crystal  case  method  length of the new Ge-Si bond in the product (shorter of two) [Å]  length of the new Ge-Si bond in the product (longer of two) [Å]
H-terminated Si(001)-(2×1) except at the reaction site  reaction GeCl2(g) → GeCl2* (addition to dangling bonds; the Ge atom bridges the two sites) at the two atoms of one dimer (bare Si and bare Si), 2.36 nm² cell  r2SCAN+rVV10  2.39  2.39